At the r2SCAN level, an O atom (bonded to 2 In and 1 Ga; 2.69 Å from the defect) at interstitial H (charge -1; as H on metal; nearest metals Zn at 1.7 Å, In at 2.2 Å, In at 2.2 Å, Ga at 2.9 Å and In at 3.3 Å) in amorphous InGaZnO$_4$ with a low mass density of 4.75 g cm⁻³ (remark: such values missed their lab check; a learned potential made the glass; usually not the lowest form at this charge; includes a lasting rearrangement of the glass) shows a quadrupole coupling C_Q of ¹⁷O of 5.57 MHz and a field-gradient asymmetry η of 0.15.